DFT results

Formula, System, Functional, Remark, Vertical level above valence band of amorphous Si3N4 (charge +2 to +1) [eV], Relaxation energy after the vertical transition (charge +2 to +1) [eV], Vertical level above valence band of amorphous Si3N4 (charge +1 to +2) [eV], Relaxation energy after the vertical transition (charge +1 to +2) [eV], Mass-weighted displacement ΔQ between the charge states (+2/+1) [amu^½ Å]
missing O atom near the SiO2-on-Si3N4 interface, "d = 1.4 Å from interface 2 into a-SiO2, local coordination 2 × Si", HSE06, one site in one model; a metastable level; this method missed its lab check, 2.89, 2.19, -0.40, 1.09, 3.0